## Na2Ni(SeO4)2·2H2O (space group P-1)
r2SCAN+U results
lattice vibrational free energy at 50 K: 122 meV/atom
lattice vibrational free energy at 100 K: 120 meV/atom
lattice vibrational free energy at 200 K: 112 meV/atom
lattice vibrational free energy at 298 K: 96 meV/atom
lattice vibrational free energy at 600 K: 20 meV/atom
lattice vibrational free energy at 1000 K: -131 meV/atom

## monoclinic FeAsTe (space group P2_1/c), temp. 600 K
r²SCAN results
frequency at 50% cumulative lattice thermal conductivity: 75 cm⁻¹
frequency at 90% cumulative lattice thermal conductivity: 137 cm⁻¹

## monoclinic Cu2CdGeTe2Se2 (space group C2), conduction electrons
r2SCAN with spin–orbit coupling results
remark: The undoped crystal's own electrons and holes change the coefficient by 10 μV/K or more up to 10¹⁹ per cm³ at 600 K and up to 10¹⁹ at 900 K, and the second set's often at heavier doping and lower temperature too. Those values hang on the gap, and on giving electrons and holes the same relaxation time. r2SCAN usually makes a gap too narrow. HSE06 gives these bands a gap of 0.69 eV
highest power factor normalised by the relaxation time at room temperature with a Seebeck coefficient of magnitude no less than 100 microvolts per K: 3.7 ×10¹⁰ W/(m K² s)

## rhombohedral K3B6O10Br (space group R3m)
r²SCAN results
longitudinal piezoelectric e constant maximised over direction: 0.26 C/m²
largest longitudinal piezoelectric charge coefficient: 7.2 pC/N
largest shear component of the piezoelectric strain tensor: 7.8 pC/N
magnitude of the hydrostatic piezoelectric strain constant: 2.6 pC/N
maximum g33 over all directions: 159 mV m/N
highest electromechanical coupling constant K² (thickness mode): 2.4 %

## cubic HoNiSb (space group F-43m), valence-band holes
HSE06 results
S at carrier concentration 1e+18 cm⁻³ and T = 900 K: 72 μV K⁻¹
S at carrier concentration 1e+19 cm⁻³ and T = 900 K: 186 μV K⁻¹
S at carrier concentration 1e+20 cm⁻³ and T = 900 K: 199 μV K⁻¹
S at carrier concentration 1e+21 cm⁻³ and T = 900 K: 70 μV K⁻¹

## rhombohedral CaBi2SnO6 (space group R3)
r²SCAN results
remark: signs depend on the cell's orientation
SHG coefficient d31: 6.98 pm/V
SHG coefficient d33: 4.40 pm/V
SHG coefficient d22: 3.20 pm/V
SHG coefficient d11: 1.65 pm/V

## orthorhombic RbSm2CuSe4 (space group Cmcm), temp. 300 K
r2SCAN+rVV10 results
κL: 2.0 W/m·K
lattice thermal conductivity without isotope scattering: 2.1 W/m·K
lattice thermal conductivity at a grain size of 100 nm: 1.5 W/m·K
lattice thermal diffusivity: 1.4 mm²/s
volumetric specific heat at constant volume: 1.49 MJ/(m³ K)
anharmonic phonon line width in % of frequency (heat-capacity-weighted average): 2.1

## monoclinic CuBSeS (space group Cc)
r²SCAN results
static dielectric constant ε0: 9.6